{"formula": "a-InGaZnO (In:Ga:Zn = 5:1:6)", "case": "Zn atom (bonded to 4 O at 1.93 to 2.10 Å), defect-free, quenched sample 4", "xc": "r2SCAN", "remark": "such values missed their lab check; a learned potential made the glass", "⁶⁷Zn NMR quadrupolar coupling parameter C_Q [MHz]": 18.9, "electric-field-gradient (EFG) asymmetry η": 0.67}
{"formula": "RhAl", "sg": "Pm-3m", "case": "Ti on Rh's site at the antiphase boundary on (110), with a shift of 1/2[1-11], after sliding sideways from the ideal structure", "xc": "r2SCAN", "remark": "not checked against measurements; the guest's magnetic state differs between sites", "ΔE_seg (site adjacent to the fault plane, nearest position, negative = segregation favored) [eV]": -0.784}
{"formula": "monoclinic HfO2", "sg": "P21/c", "case": "interstitial H next to interstitial O, charge 0, spin 1/2, about C1 symmetry, nucleus: Hf with 8 O at 2.09 to 2.38 Å, 2.19 Å from the atom with the most spin", "xc": "HSE06", "remark": "this charge is never the stable one", "atomic spin population (Voronoi partitioning) [electrons]": -0.009, "integrated p spin density inside the atomic PAW sphere [electrons]": -0.001, "integrated d spin density inside the atomic PAW sphere [electrons]": -0.008}
{"formula": "hexagonal wurtzite GaN having Ca on 6.25% of its cation sites and compensating vacancies on 2.08% of its N sites", "case": "stress-free, one quasi-random Ga45Ca3N47 cell, uniform polarization reversal through the layered hexagonal structure", "xc": "LDA", "remark": "not checked against measurements", "polarisation switching barrier [meV per formula unit]": 395.2, "energy of the switched state referenced to the as-built state, dopants staying on the same sites [meV per formula unit]": 1.5, "P_sp (half the switching charge along c) [μC/cm2]": 128.3}
{"formula": "gaseous IrOCl4", "case": "name: tetrachlorooxoiridium", "xc": "ωB97M-V//ωB97X-D3(BJ)", "remark": "not checked against measurements", "adiabatic ionisation energy to the rearranged cation [eV]": 10.04, "adiabatic electron affinity [eV]": 4.78, "anion VDE [eV]": 5.23}
{"formula": "the aqueous cleavage of the Si-Si bond of Si(SiH3)F2-SiH3 (a cluster model of silicon) by HF", "case": "4 further explicit waters, etchant at 1 mol/L, associative path", "xc": "ωB97M-V/SMD//B3LYP-D4", "remark": "this method missed its lab check; the change with temperature is unreliable", "activation free energy at 80 °C (largest rise from the reactants or any earlier minimum) [kJ/mol]": 73.4, "log10 of the reaction rate per bond in 1/s from the Eyring equation at 80 °C with 1 M etchant": 2.0}
{"formula": "TiN (100), bare", "case": "reaction [C4H7O]* + MoF6 → F* + [C4H7O]MoF5* at a full inhibitor layer of butanal (bound by butanal → C4H7O* + ½ H2; 5.6 per nm²), less one molecule per cell,, 1.78 nm² cell, gas at 10 Pa", "xc": "transition-state theory on optB88-vdW//r2SCAN+rVV10", "remark": "not checked against measurements; a lower path may exist; from a constrained structure, not a true saddle; the product can fall back, so it assumes a further step that takes 1 s; the top may be a constrained point on the way into the layer; with estimated vibrations", "log10 of the net rate per site in s⁻¹ at 250 °C, ignoring competing reactions": -11.1, "log10 of the net rate per site in s⁻¹ at 400 °C, ignoring competing reactions": -8.6, "log10 of the net rate per site in s⁻¹ at 550 °C, ignoring competing reactions": -7.0}
{"formula": "Si(001)-(2×1):H", "case": "reaction H* + H* → H2(g) (recombinative desorption) with one atom from each of two neighbouring top atoms that aren't dimerised (SiH-H and SiH-H), 2.36 nm² cell", "xc": "transition-state theory on r2SCAN+rVV10", "remark": "this method missed its lab check on barriers; a lower path may exist", "base-10 logarithm of the barrier-crossing rate constant in s⁻¹ at 400 °C": -6.4, "base-10 logarithm of the barrier-crossing rate constant in s⁻¹ at 600 °C": -1.9, "base-10 logarithm of the barrier-crossing rate constant in s⁻¹ at 800 °C": 1.0, "base-10 logarithm of the barrier-crossing rate constant in s⁻¹ at 1000 °C": 3.0}
{"formula": "sphalerite-structure AlN:Ga (16.7 at.% of cations)", "case": "stress-free, one quasi-random Al40Ga8N48 cell", "xc": "r2SCAN+rVV10", "remark": "not checked against measurements", "E − E_wz [meV per formula unit]": 38.2}
{"formula": "indium and niobium co-doped HfO2, antipolar orthorhombic phase (Pbca), at 3.12% and 3.12% of cation sites, respectively", "case": "stress-free, one quasi-random Hf30InNbO64 cell", "xc": "PBEsol", "remark": "not checked against measurements", "total energy difference with respect to the polar Pca2_1 polymorph [meV per formula unit]": -16.7}
{"formula": "free-standing 2H-MoSe2 monolayer containing Mo_Se next to V_Se in the opposite Se sublayer", "xc": "HSE06", "stable charge state at midgap Fermi level [e]": 0.00, "maximum stable charge state [e]": 1, "most negative stable charge state [e]": -1}
{"formula": "a-InGaZnO (In:Ga:Zn = 5:1:3)", "case": "O atom (bonded to 2 In, 1 Ga and 1 Zn at 1.89 to 2.27 Å), defect-free, quenched sample 3", "xc": "HSE06 on r2SCAN geometries", "remark": "such values missed their lab check; a learned potential made the glass", "nuclear quadrupole coupling constant C_Q of ¹⁷O [MHz]": 2.10}
{"formula": "a-Si3N4 with an areal density of 4.3 per nm² for NH2 and 4.3 per nm² for NH", "case": "reaction [C6H5S]* + Mo(CO)6 → [C6H5S]Mo(CO)5* + CO at a full inhibitor layer of benzenethiol (bound by PhSH + NH2* → C6H5S* + NH3; 3.4 per nm²), 1.16 nm² cell", "xc": "optB88-vdW//r2SCAN+rVV10", "remark": "not checked against measurements; its edge-sharing tetrahedra may be unusually reactive; one patch of a glass that a learned potential made; the separated products may be too high; the slab has a lower form", "energy of the separated products relative to the separated reactants [eV]": 1.60}
{"formula": "CHCCHCC adsorbate on the Al/Ni-terminated NiAl(110) facet", "xc": "RPBE//rev-vdW-DF2", "remark": "the same calculation in rev-vdW-DF2 missed its lab check", "formation energy ΔE_f with respect to gaseous CH4 and H2 [eV]": 9.42}
{"formula": "a Si dangling bond (backed by two O and one Si) near the interface of SiO2 on Si(110)", "case": "1.4 Å into the amorphous SiO2 from interface 1, total charge 0, reaction: Si-H → H in one of that atom's back bonds", "xc": "r2SCAN", "remark": "one path at one site in one model; the bonds that change differ from those named; a lower spin state wasn't relaxed; the same calculation in HSE06 missed its lab check", "forward activation energy [eV]": 2.62, "reverse activation energy [eV]": 0.83}
{"formula": "monoclinic P21/c HfO2 with 18.8% cation-site Er doping and 4.69% of O sites vacant for charge compensation", "case": "stress-free, one quasi-random Hf26Er6O61 cell", "xc": "r2SCAN+rVV10", "mean Bader charge on Er atoms [e]": 2.20, "mean Bader charge on Hf atoms [e]": 2.71, "mean Bader charge on O atoms [e]": -1.37}
{"formula": "a-InGaZnO (In:Ga:Zn = 1:3:6)", "case": "H atom (neighbours Zn at 1.81 Å (which has 5 O), Zn at 1.83 Å (4 O); nearest O at 2.18 and 2.52 Å) with the most spin in its sphere at interstitial H (charge 0; as H on metal; nearest metals Zn at 1.8 Å, Zn at 1.8 Å, Ga at 2.9 Å, Ga at 2.9 Å and Zn at 3.2 Å)", "xc": "r2SCAN", "remark": "a learned potential made the glass; the structure isn't a minimum in HSE06; this form is never the stable one in HSE06", "site-projected s spin magnetisation (PAW sphere) [electrons]": 0.210}
{"formula": "MoF6 on trimethylsilylated α-cristobalite SiO2(101) (2.4 OSiMe3 and 2.4 OH per nm²)", "case": "coverage 0.61 per nm², intact", "xc": "rev-vdW-DF2//r2SCAN+rVV10", "remark": "not checked against measurements; one of several forms of this termination", "E_ads (negative for stable adsorption) [eV]": -0.23}
{"formula": "reaction MoCp(CO)2(NO)(g) + 2 O2(g) → Mo(s) + 7 CO(g) + 5/2 H2(g) + 1/2 N2(g)", "xc": "CCSD(T) with measured sublimation enthalpies", "enthalpy of reaction at 298 K [eV]": -6.05}
{"formula": "single gas-phase pair of neutral Li and Re atoms", "case": "lowest electronic state found, head-on collision, by centre-of-mass energy", "xc": "scalar-relativistic MP2", "remark": "not checked against measurements; lacks spin-orbit coupling, which matters here", "internuclear separation at closest approach for E = 1 eV [Å]": 1.940, "internuclear separation at closest approach for E = 3 eV [Å]": 1.654, "internuclear separation at closest approach for E = 10 eV [Å]": 1.249, "internuclear separation at closest approach for E = 30 eV [Å]": 0.991, "internuclear separation at closest approach for E = 100 eV [Å]": 0.740}
{"formula": "gaseous SbCl2(OEt)", "case": "name: dichloro(ethoxo)antimony", "xc": "PBE0-D3(BJ)//ωB97X-D3(BJ)", "remark": "not checked against measurements", "ionisation energy (vertical) [eV]": 10.17, "adiabatic electron affinity [eV]": 1.49, "anion VDE [eV]": 3.20}
{"formula": "pair of bare Ru(0001) and, as its reference, amorphous HfO2 with 6.7 OH/nm²", "case": "initial uptake of MoO2Cl2 after the inhibitor 3-hexyne (100 Pa; a layer with a one-molecule gap in each cell wherever it stays), precursor at 10 Pa", "xc": "transition-state theory on optB88-vdW//r2SCAN+rVV10 (no better than guessing on published processes)", "remark": "r2SCAN+rVV10 missed its lab check on sticking probabilities; first steps on ideal surfaces, not a film's selectivity; one patch of a glass that a learned potential made; the limits are for a further step that takes 1 s or no time; this approach missed its lab check on selectivity; uptake on Ru(0001) is rough", "lower bound on log10 of the ratio of uptake rates, Ru(0001) to HfO2, at 250 °C": -1.3, "lower bound on log10 of the ratio of uptake rates, Ru(0001) to HfO2, at 400 °C": -2.1, "lower bound on log10 of the ratio of uptake rates, Ru(0001) to HfO2, at 550 °C": -4.4, "upper limit of log10 of the uptake rate on Ru(0001) over that on HfO2 at 250 °C": 0.0, "upper limit of log10 of the uptake rate on Ru(0001) over that on HfO2 at 400 °C": 0.0, "upper limit of log10 of the uptake rate on Ru(0001) over that on HfO2 at 550 °C": -0.1}
{"formula": "HfO2 (monoclinic, (001) orientation) on SiO2 (amorphous)", "case": "Si atom (bonded to 4 O at 1.57 to 1.83 Å; 3.2 Å from the defect's centre; 1.8 Å into the amorphous SiO2 from the interface) at an O vacancy (charge +2; 0.5 Å into the monoclinic HfO2 from the interface) in a stack", "xc": "PBEsol ΔSCF on HSE06 geometries", "remark": "atoms' shifts narrowly missed their lab check; one small model of the interface; atoms move off their sites; the frozen core made Si's shifts 12% too large in test molecules", "ΔBE (Si 2p, same atom, with defect minus without) [eV]": 1.08, "initial-state contribution to the Si 2p core-level shift relative to the same atom without the defect [eV]": 1.06, "final-state term of ΔE_B(Si 2p) relative to the same atom in the defect-free model [eV]": 0.02}
{"formula": "4H-silicon carbide", "sg": "P63mc", "case": "B interstitial, net spin 0 μB at charge +1 and 1 μB at charge 0, in a metastable form at charge +1", "xc": "DD-r2SCAN", "remark": "one charge is never the lowest (negative U); such values missed their lab check", "PL FWHM (0 K, electron capture, initial charge +1) [eV]": 0.37, "emission FWHM at 0 K for hole capture in charge state 0 [eV]": 0.46}
{"formula": "H-terminated Si(001)-(2×1) except at the reaction site", "case": "reaction CH3* + H* → CH4(g) (recombinative desorption) at the two atoms of one dimer (Si-CH3 and Ge-H), 2.36 nm² cell", "xc": "ωB97M-V//r2SCAN+rVV10", "remark": "r2SCAN+rVV10 missed its lab check on barriers; a higher saddle may lie on the way; other bonds change too; the surface rearranged as it relaxed", "E_a [eV]": 2.86, "reverse barrier from the adsorbed products [eV]": 1.31}
{"formula": "single N-for-O substitution in an amorphous oxide with cation composition In:Ga:Zn = 1:1:4", "case": "at an O site originally bonded to Ga at 1.82 Å, Zn at 1.90 Å, Zn at 1.94 Å, Fermi level at the conduction band minimum, against ½N2 and ½O2", "xc": "DD-PBE0", "remark": "a learned potential made the glass; not checked against measurements, and a related check on crystals missed; one site in one model", "E_form, charge state +1 [eV]": 5.80, "E_form, charge state -1 [eV]": 3.64}
{"formula": "second intermediate in the aqueous cleavage of the Si-O bond of Si(CH3)(OH)2-OSiH3 (a cluster model of a low-k organosilicate) by HF with acetic acid", "case": "3 further explicit waters, etchant at 1 mol/L, its parts already together, associative path; at this point: adduct", "xc": "B3LYP-D4/C-PCM", "internuclear distance of the scissile Si–O bond to the leaving group [Å]": 1.656, "silicon–fluorine distance in the new bond [Å]": 1.693, "∠(new ligand–central atom–leaving group) [deg]": 95}
{"formula": "phase change PbBr2 (solid) → PbBr2 (gas)", "case": "chain structure, space group Pnma, 4 formula units per primitive cell", "xc": "rev-vdW-DF2", "remark": "this method missed its lab check on differences between like compounds; probably too high, as the crystal has no thermal expansion or disorder; the crystal's vibrations may need more k-points", "molar sublimation entropy Δ_subS_m(298 K, 1 bar) [J/(mol K)]": 182}
{"formula": "AlMe2F adsorbed on bare Cu(111)", "case": "coverage 1.14 per nm², intact", "xc": "vdW-DF2", "remark": "the same calculation in r2SCAN+rVV10 missed its lab check; counts from the monomer, though the vapour can be largely dimers", "E_ads (negative for stable adsorption) [eV]": -0.45}
{"formula": "Gd-doped wurtzite GaN with Gd on 25% of cation sites", "case": "stress-free, one quasi-random Ga36Gd12N48 cell", "xc": "r2SCAN", "remark": "not checked against measurements", "c-axis longitudinal speed of sound under open-circuit conditions [km/s]": 6.30}
{"formula": "IrAl", "sg": "Pm-3m", "case": "free-standing 0.45 nm thick (100) film, 3 atomic layers, both faces Al-terminated, 300 K, current along [011]", "xc": "RPBE on rescaled r2SCAN geometries", "remark": "not checked against measurements", "G_ball/W [G₀/nm]": 5.69, "ballistic conductance normalised to cross-sectional area [×10¹⁵ S/m²]": 0.970, "ballistic conductance per unit area relative to bulk": 3.02, "ratio of electrical conductivity to that of the bulk for a common constant relaxation time": 1.97}
{"formula": "Lu5Pb3", "sg": "P63/mcm", "case": "r2SCAN structure", "xc": "PBEsol + Boltzmann transport with a constant relaxation time", "remark": "the same calculation in r2SCAN missed its lab check on Hall coefficients for a constant mean free path", "ordinary Hall coefficient for B ∥ a and ω_cτ ≪ 1 at 295 K (R_H < 0 for electrons) [×10⁻¹⁰ m³/C]": -22.3, "initial slope dρ_H/dB of the ordinary Hall resistivity at 295 K for B ∥ c (negative if electron-like) [×10⁻¹⁰ m³/C]": -10.3, "directional mean of the ordinary Hall coefficient for ω_cτ ≪ 1 at 295 K (R_H < 0 for electrons) [×10⁻¹⁰ m³/C]": -18.3}